Simulation summary

When MgNa3HP2O8 (space group P-1) is calculated with EV93, the calculated largest energy gap near the Fermi level is 5.806 eV and the calculated energy gap between occupied and unoccupied states is 5.806 eV.

We ran DFT-PBEsol on Ni2RhSc3Si3 (space group Amm2) and found that its ΔH_f is -0.96 eV atom⁻¹.

When Pb4SnSe2Te3 (space group Imm2) is calculated with PET-OMat-S (machine-learned potential), the atomic volume is 32.8 Å³ per atom.

We ran SevenNet-l3i5 (machine-learned potential) on Ni7PtCu (space group Fmm2) and found that its ΔH_f is -0.03 eV atom⁻¹.

We ran vdW-DF-cx on a neutral In-on-Ag antisite in Au3Ag2In (space group P-6m2) (24-atom cell, from the pure elements) (remark: doubtful: it includes the strain energy of another functional's geometry) and found that its E_form is -0.15 eV.

We ran CHGNet 0.3.0 (machine-learned potential) on BaIr2In5 (space group Immm) (remark: doubtful: it relaxed to a cell whose proportions differ from the given one's by over 8%) and found that its atomic volume is 24.5 Å³ per atom.

We ran SevenNet-0 (machine-learned potential) on FeMoCr2Ta2 (space group C2/m) and found that its transverse elastic wave velocity in the polycrystal is 2.032 km s⁻¹ and its Debye temperature from elastic constants is 280.7 K.

When a film, in (11-20) orientation, of AlInSc (roughly 14 Å in thickness, outermost Al sites occupied by Mg) is calculated with optB88-vdW, the calculated band gap E_g is 0.00 eV.

When Zn2MgTe3(010) (space group Cc) (19.8 Å thick layer) is calculated with DFT (LDA), the ionisation energy is 5.42 eV.

We ran DFT (r2SCAN) on Pt3PdP2Te6 (space group C2/m) and found that its ΔH_f is -0.29 eV atom⁻¹.

We ran DFT (LDA) on a film, in (100) orientation, of BiPdCa (film thickness ~11 Å, plane indexed on the ordered lattice, Zn replacing the outermost Bi atoms) and found that its density of states within about 0.2 eV of the Fermi energy is 0.444 states/eV per atom.

When Tl3SeF (space group P2_1/m) is calculated with DFT (r2SCAN), the ΔH_f is -0.98 eV atom⁻¹.

When SnCu2LaSb(110) (space group P4/nmm) (4.4 Å thick layer) is calculated with r2SCAN+SOC (remark: doubtful), the density of states within about 0.2 eV of the Fermi energy is 0.483 states/eV per atom.

When AuPt(100) (space group Cmmm) (6.9 Å thick layer) is calculated with hybrid DFT (HSE06), the density of states within about 0.2 eV of the Fermi energy is 0.408 states/eV per atom.

We ran r2SCAN+D3(BJ) on Bi2ZnLa6(10-10) (space group P-62m) (7.5 Å thick layer) and found that its γ_surf is 0.99 J m-2.

We ran rev-vdW-DF2 on a neutral sulfur vacancy (site 5 of 6) in ordered SnS1.5Te0.5 (space group P3m1) (48-atom simulation cell, with respect to the elemental phases) (remark: doubtful: it includes the strain energy of another functional's geometry) and found that its E_form is 1.44 eV.

When a two-dimensional crystal of SbAsTe3 (space group C2/m) (2 monolayers) is calculated with rVV10, the calculated band gap E_g is 0.46 eV.

When a germanium-for-cobalt substitution in a sheet of AlCoCl6 (1-in-4 replacement) is calculated with DFT (LDA), the conduction band minimum below the vacuum level is 6.74 eV.

When Pb substituting for In (6-fold site) in hexagonal ZnIn2S4 (space group P-3m1) (1 in 12) is calculated with DD-RSH-CAM (remark: doubtful), the calculated largest energy gap near the Fermi level is 0.793 eV, the calculated energy gap between occupied and unoccupied states is 0.793 eV and the total spin moment m_s of the cell is 1 μ_B. Experimentally, undoped ZnIn2S4 (phase not stated) has a band gap of 2.6 eV (single crystal, photoelectric measurements).

When a mercury-for-indium substitution in InZnAuBa (space group R3m) (1-in-8 replacement) is calculated with r2SCAN+SOC, the density of states within about 0.4 eV of the Fermi energy is 0.611 states/eV per atom.

We ran DFT-PBEsol on an indium-for-gold substitution (next to 8 Au and 2 Zn) in ZnAu11Ba (space group C2/m) (4.55% In substitution) and found that its density of states within about 0.4 eV of the Fermi energy is 0.285 states/eV per atom.

When FeCoZn (space group I4mm) is calculated with DFT (r2SCAN), the net spin moment is 1.53 Bohr magnetons per atom.

When the (010) surface of Pb3S2Te (space group C2/c) (19.5 Å film) is calculated with HISS, the calculated band gap E_g is 0.90 eV.

When a neutral nitrogen interstitial in AlCu4Sc (space group F-43m) (periodic cell with 24 atoms) is calculated with DFT (r2SCAN), the density of states within about 0.4 eV of the Fermi energy is 0.296 states/eV per atom.

We ran DFT (r2SCAN) on a neutral nickel vacancy in Ni2ScP2 (space group I4/mmm) (periodic cell with 25 atoms) and found that its density of states within about 0.4 eV of the Fermi energy is 0.332 states/eV per atom.

We ran DFT-PBEsol on the (11-20) surface of PtFeO2 (space group R-3m) (6.9 Å film) and found that its density of states within about 0.2 eV of the Fermi energy is 0.800 states/eV per atom, its spin polarisation of the electronic states near the Fermi level is -30.57 % and its maximum site-projected spin moment is 2.893 μ_B.

When a neutral silicon vacancy (site 7 of 8) in Pd3Pt4TiSi8 (space group Pm) (periodic cell with 32 atoms) is calculated with optPBE-vdW, the density of states within about 0.4 eV of the Fermi energy is 0.404 states/eV per atom.

When neutral aluminum on the tungsten site in Al5W2 (space group P4/mbm) (periodic cell with 42 atoms) is calculated with mBEEF, the density of states within about 0.4 eV of the Fermi energy is 0.363 states/eV per atom.

When IrZrY (space group P31m) is calculated with DFT (LDA), the density of states within about 0.4 eV of the Fermi energy is 0.938 states/eV per atom.

We ran DFT-PBEsol on Li2KAsBr6(11-20) (space group R-3) (13.4 Å thick layer) and found that its γ_surf is 0.17 J m-2.

When the (11-20) surface of Mg6Ir2Ag (space group P-3m1) (6.8 Å film) is calculated with DFT-PBEsol, the density of states within about 0.2 eV of the Fermi energy is 0.478 states/eV per atom.

We ran DFT (r2SCAN) on a neutral indium vacancy (site 1 of 4) in Al4In4PAs7 (space group R3m) (periodic cell with 48 atoms) and found that its mean outward relaxation of the nearest neighbours around the defect is -0.258 angstrom and its largest atomic shift in the host crystal is 0.367 angstrom.